DFT results

Calculations on face-centered cubic Pb(100)/orthorhombic Ca2Ge(001) with r²SCAN+rVV10 with HSE06 band edges (remark: this method failed a lab check: a barrier's change between two metals on one substrate) yield an electron Schottky barrier of 0.681 eV and a hole Schottky barrier of 0.0138 eV.